First-principles data

Calculations on a Mn4AlSnC2(11-20) slab [P-6m2] (4.4 Å slab) with PBEsol+DMFT (remark: not the ground state) yield a maximum long-time d-shell magnetic moment in the paramagnetic phase of 2.579 μB and a maximum equal-time d-shell moment of 2.988 μB. Calculations on Cr3Pt2Au3 [Cmmm] with PBEsol+DMFT (remark: not the ground state) yield a maximum long-time d-shell magnetic moment in the paramagnetic phase of 4.320 μB and a maximum equal-time d-shell moment of 4.408 μB. Calculations on a neutral Ni vacancy (11-fold site) in Fe2Ni7 [P-62m] (supercell of 27 atoms) with PBEsol+DMFT yield a maximum long-time d-shell magnetic moment in the paramagnetic phase of 2.354 μB and a maximum equal-time d-shell moment of 2.642 μB. With PBEsol+DMFT, we obtain for Fe3Al4 [I4/mmm] a maximum long-time d-shell magnetic moment in the paramagnetic phase of 1.119 μB, a maximum equal-time d-shell moment of 1.980 μB and an effective mass enhancement of 2.709. Calculations on a 2D sheet of MoTe2 (molybdenum(IV) telluride) [P-6m2] (layer count 1) with PBEsol+DMFT yield a maximum long-time d-shell magnetic moment in the paramagnetic phase of 0.000 μB and a maximum equal-time d-shell moment of 1.783 μB. Calculations on a FeIr2Rh(1 1 0) slab [Pmm2] (6.5 Å slab) with PBEsol+DMFT (remark: not the ground state) yield a maximum long-time d-shell magnetic moment in the paramagnetic phase of 2.233 μB and a maximum equal-time d-shell moment of 2.638 μB. Calculations on neutral Cu in an interstitial position in MnIn2SnO6 [R-3] (supercell of 30 atoms) with PBEsol+DMFT (remark: not the ground state) yield a maximum long-time d-shell magnetic moment in the paramagnetic phase of 4.845 μB and a maximum equal-time d-shell moment of 4.861 μB. Calculations on Ti2Ru [Fmmm] with PBEsol+DMFT yield a maximum long-time d-shell magnetic moment in the paramagnetic phase of 0.118 μB, a maximum equal-time d-shell moment of 1.623 μB and an effective mass enhancement of 1.151.